First-principles data

uncovered (0001) face of cobalt, surface Co atom (bonded to 9 Co, and to Si of the adsorbate; level with the adsorbate-free surface's top heavy atom; one of 3 alike) beside reacted SiMe3Cl (split into C2H6Si (on Co), CH3 (on Co) and Cl (on Co)), coverage 1.19 per nm² by r2SCAN ΔSCF on r2SCAN+rVV10 geometries (remark: its lab check passed, but had no case like this; its calibration, in a metal, may not carry over; other products may be lower; about the mean of a spin-split line) -> Co 2p3/2 BE (vs. EF, one-point calibration to experiment) 778.42 eV
bare Mo(110), Co atom (bonded to 7 C, and to 3 Mo of the surface) of intact adsorbed CoCp(CO)2, coverage 0.89 per nm² by RPBE ΔSCF on r2SCAN+rVV10 geometries (remark: its lab check passed, but had no case like this; its calibration, in a metal, may not carry over; less sure for a transition metal in a compound) -> Co 2p3/2 BE (vs. EF, one-point calibration to experiment) 779.21 eV
pristine CoSi₂(111) terminated by a complete Si–Co–Si triple layer, surface Co atom (bonded to 7 Si, and to B of the adsorbate; 0.4 Å below the adsorbate-free surface's top heavy atom) beside reacted BF3 (split into BF2 (on Co) and F (on Si)), coverage 0.91 per nm² by r2SCAN ΔSCF on r2SCAN+rVV10 geometries (remark: its lab check passed, but had no case like this; its calibration, in a metal, may not carry over; other products may be lower) -> Co 2p3/2 BE (vs. EF, one-point calibration to experiment) 778.59 eV
uncovered (0001) face of ruthenium, Co atom (bonded to 7 C, and to 2 Ru of the surface) of intact adsorbed CoCp(CO)2, coverage 0.99 per nm² by r2SCAN ΔSCF on r2SCAN+rVV10 geometries (remark: its lab check passed, but had no case like this; its calibration, in a metal, may not carry over; at best metastable, as a reacted form is lower; less sure for a transition metal in a compound) -> Co 2p3/2 BE (vs. EF, one-point calibration to experiment) 779.07 eV
uncovered (111) face of rhodium, Co atom (in C6H5CoO; bonded to 6 C, and to 2 Rh of the surface) of the adsorbed product of the step CoCp(CO)2 → Co(C5H5)(CO)* + CO*, coverage 1.01 per nm² by PBEsol ΔSCF on r2SCAN+rVV10 geometries (remark: its lab check passed, but had no case like this; its calibration, in a metal, may not carry over; the product may have lower forms; less sure for a transition metal in a compound) -> Co 2p3/2 BE (vs. EF, one-point calibration to experiment) 778.75 eV
pristine NiAl (110) facet, Co atom (bonded to 3 C and N, and to Al of the surface) of intact adsorbed Co(CO)3(NO), coverage 1.08 per nm² by r2SCAN ΔSCF on r2SCAN+rVV10 geometries (remark: its lab check passed, but had no case like this; its calibration, in a metal, may not carry over; less sure for a transition metal in a compound) -> Co 2p3/2 BE (vs. EF, one-point calibration to experiment) 779.68 eV
amorphous SiO₂ surface with OH at an areal density of 4.1 nm⁻², Co atom (in a molecule with no bond to the surface; bonded to 5 C and Co; one of 2 alike) of intact adsorbed dicobalt hexacarbonyl tert-butylacetylene, coverage 0.69 per nm² by PBEsol ΔSCF on r2SCAN+rVV10 geometries (remark: its lab check passed, but had no case like this; one small patch, and a learned potential made the glass; the surface is metastable, as it has a lower form; its calibration, in a metal, may not carry over; less sure for a transition metal in a compound) -> Co 2p3/2 XPS peak position on a binding-energy scale zeroed at the adsorbate-free surface's vacuum level and calibrated with one measured line 786.15 eV
uncovered (111) face of copper, Co atom (bonded to 7 C, and to Cu of the surface) of intact adsorbed CoCp(CO)2, coverage 1.14 per nm² by r2SCAN ΔSCF on r2SCAN+rVV10 geometries (remark: its lab check passed, but had no case like this; its calibration, in a metal, may not carry over; less sure for a transition metal in a compound) -> Co 2p3/2 BE (vs. EF, one-point calibration to experiment) 779.09 eV